DFT results

RbSeO4 in P-1 by HSE06 -> calculated energy gap 5.7 eV